gas-phase reaction CH3C(CH2)NCH2 → CH2CNCH2 + CH3 by ωB97M(2)//PBE0-D3(BJ) (remark: not checked against measurements) → reaction enthalpy at 298 K 376.0 kJ mol⁻¹
the gas-phase reaction PH3 + NH3 → PH2(NH2) + H2 by ωB97M(2)//PBE0-D3(BJ) (remark: not checked against measurements) → reaction enthalpy at 298 K 40.0 kJ mol⁻¹
gas-phase reaction B(iBu)3 → BH(iBu)2 + Me2C=CH2 by ωB97M(2)//PBE0-D3(BJ) (remark: not checked against measurements) → reaction enthalpy at 298 K 115.7 kJ mol⁻¹
gas-phase reaction TiCpCl3 → TiCpCl2 + Cl by PBE0-D3(BJ) (remark: not checked against measurements) → reaction enthalpy at 298 K 345.1 kJ mol⁻¹, entropy of reaction at 298 K and 1 bar 135 J/(mol K)
gas-phase formation of Sc(SiCl3)Cl2 and HCl from ScCl3 and SiHCl3 by silylation by ωB97M-V//ωB97X-D3(BJ) (remark: not checked against measurements) → enthalpy of reaction at 298 K 146.5 kJ mol⁻¹, reaction Gibbs free energy (T = 100 °C, p = 1 bar) 149.7 kJ mol⁻¹, reaction Gibbs free energy (T = 200 °C, p = 1 bar) 151.3 kJ mol⁻¹, reaction Gibbs free energy (T = 300 °C, p = 1 bar) 152.8 kJ mol⁻¹, reaction Gibbs free energy (T = 400 °C, p = 1 bar) 154.4 kJ mol⁻¹
ligand-exchange pathway from RhF6 + Si2H6 to RhHF5 + SiH3SiH2F in the gas phase by r2SCAN-D4//ωB97X-D3(BJ) (remark: not checked against measurements; a species has a lower, rearranged form) → enthalpy of reaction at 298 K -134.3 kJ mol⁻¹
gas-phase reaction Al(CH3)3 + SiH3OH → Al(OSiH3)(CH3)2 + CH4, second reactant: a molecular model of a lone silanol, in its smallest model; surface modeled: silica by PBE0-D3(BJ)//ωB97X-D3(BJ) (remark: not checked against measurements) → enthalpy of reaction at 298 K -165.5 kJ mol⁻¹
vapor-phase Si2H6 addition to MoO2I2 producing Mo(SiH3O)2I2 by r2SCAN-D4//ωB97X-D3(BJ) (remark: not checked against measurements) → enthalpy of reaction at 298 K -134.4 kJ mol⁻¹
ligand-exchange pathway from Al(C2H5)3 + Si2H6 to AlH(C2H5)2 + CH3CH2SiH2SiH3 in the gas phase by r2SCAN-D4//ωB97X-D3(BJ) (remark: not checked against measurements) → enthalpy of reaction at 298 K -1.3 kJ mol⁻¹
gas-phase reaction Ir(Me-amd)(CO)2 + NH3 → Ir(NH2)(CO)2 + HMe-amd, Me-amd: N,N'-dimethylacetamidinato by ωB97M-V//PBE0-D3(BJ) (remark: not checked against measurements) → reaction enthalpy at 298 K 119.8 kJ mol⁻¹, ΔrG (298 K, 1 bar) 112 kJ mol⁻¹, ΔrG (500 K, 1 bar) 103 kJ mol⁻¹, ΔrG (700 K, 1 bar) 94 kJ mol⁻¹
gas-phase reaction Ir(iPr-amd)(C2H4)2 + H2 → IrH(C2H4)2 + HiPr-amd, iPr-amd: N,N'-diisopropylacetamidinato by ωB97M-V//PBE0-D3(BJ) (remark: not checked against measurements) → reaction enthalpy at 298 K 107.9 kJ mol⁻¹, ΔrG (298 K, 1 bar) 76 kJ mol⁻¹, ΔrG (500 K, 1 bar) 55 kJ mol⁻¹, ΔrG (700 K, 1 bar) 35 kJ mol⁻¹
gas-phase reaction SiH3(GeH3) → SiH2 + GeH4 by r2SCAN-D4//PBE0-D3(BJ) → reaction enthalpy at 298 K 260.9 kJ mol⁻¹